1. gas-phase reaction PMe2(NEtMe) → PMe2 + NEtMe: PBE0-D3(BJ) R(P-N_LG) in the reactant, LG = leaving group 1.701 Å, total Wiberg-Mayer bond order to the dissociating ligand 0.93, reciprocal of the compliance constant of the bond that breaks 365 N/m, net Bader charge on the leaving group in the reactant -0.70 e, vertical electronic dissociation energy (unrelaxed fragments) 300 kJ/mol